Calculated properties

HISS run on oxygen vacancy (V_O) close to the interface of indium-terminated InP(001) with HfO2, 1.2 Å into the amorphous HfO2 from interface 1, the upper cation-terminated (001) face of InP against HfO2, at a site bonded to 2 Hf + 1 In (remark: one site in one model; a metastable level in HSE06; the same calculation in HSE06 missed its lab check) finished: +1/0 CTL relative to the InP VBM = 1.27 eV
TASK run on near-interface V_P at the Al2O3/InP(001) interface, In-terminated, 7.9 Å into the InP from interface 2, the lower cation-terminated (001) face of InP against Al2O3, at a site bonded to 4 In (remark: one site in one model; a metastable level in HSE06; the same calculation in HSE06 missed its lab check) finished: +3/+2 CTL relative to the InP VBM = 0.13 eV, +1/0 CTL relative to the InP VBM = 0.90 eV, 0/-1 CTL relative to the InP VBM = 0.64 eV